According to WC, Sn substituting for Si in Ta5B2Si in Fmmm (1 in 4) (remark: doubtful: it includes the strain energy of another functional's geometry) has a substitution energy E_sub of 2.7 eV.

At the r²SCAN+SOC level, a neutral Cu vacancy in RuPt2CuAl2 in P-4m2 (24-atom cell) shows an average DOS within approximately ±0.4 eV of the Fermi level of 0.679 states/eV per atom.

At the r²SCAN+D3(BJ) level, BiSnSc4N2 (11-20) in No. 187 (d_slab = 6.6 Å) shows a surface energy σ of 1.5 J/m^2.

At the PBEsol level, GaAuSe2 (010) in No. 33 (d_slab = 12.8 Å) shows an ionization energy of 5.2 eV.

According to optB88-vdW, the point defect Bi_W (next to 6 Se) in WTaSSe3 in No. 156 (substitution level 1/6) has an average DOS within approximately ±0.4 eV of the Fermi level of 0.453 states/eV per atom.

According to MACE-MPA-0 (machine-learned potential), Co4FeCr in No. 2 has an isotropic aggregate V_S of 3.244 km s⁻¹ and an elastic-constant Debye temperature T_D of 485.8 K.

According to PET-OMat-S (machine-learned potential), Ni3ZrHf in No. 36 has a ΔE_f of -0.4 eV atom⁻¹.

At the HSE06 level, A15 Mo3Si shows an average DOS within approximately ±0.4 eV of the Fermi level of 0.367 states/eV per atom, a polycrystalline shear modulus in the Voigt-Reuss-Hill approximation of 149.4 GPa, a Hill-averaged Young's modulus of 380.1 GPa, a C11 of 526.1 GPa, a C12 of 154.3 GPa and a C44 of 128.9 GPa. Experiment gives it a Young's modulus of 294.2 GPa (293 K), a C11 of 505 GPa (single crystal, nanoindentation) and a C44 of 130 GPa (single crystal, nanoindentation).

According to PBEsol, the point defect Si_i^{0} in Ti10Si7 in No. 162 (supercell of 34 atoms) has an average DOS within approximately ±0.4 eV of the Fermi level of 0.655 states/eV per atom.

According to vdW-DF3-opt1, Zn3Cu2Au3 in No. 189 has an average DOS within approximately ±0.2 eV of the Fermi level of 0.276 states/eV per atom.

According to PBEsol, CrMo2Nb3C6 in No. 12 has an average DOS within approximately ±0.4 eV of the Fermi level of 0.613 states/eV per atom, a spin polarisation in the vicinity of the Fermi level of -5.21 % and a maximum local spin moment of 0.748 Bohr magnetons.

According to r2SCAN, Al2GaPSb2 in No. 1 has a lattice constant a of 4.193 Å, a length of lattice vector b of 7.271 Å and a c of 11.09 Å.

At the PBEsol level, Au4MnHf (101) in No. 123 (d_slab = 9.6 Å) shows a magnetic moment of 0.7 μB/atom.

According to HSEsol, Si5CGe4 in No. 8 has an average DOS within approximately ±0.4 eV of the Fermi level of 0.029 states/eV per atom.

According to r²SCAN+D3(BJ)-ATM, the point defect Ga_Hg (site 1 of 2) in ordered Mg0.2Cd0.4Hg0.4Te in No. 8 (substitution level 1/6) (remark: doubtful) has a substitution energy E_sub of 0.3 eV.

According to r²SCAN+SOC, InTi4SiC2 (11-20) in No. 187 (d_slab = 6.1 Å) has a calculated band gap of 0.0 eV.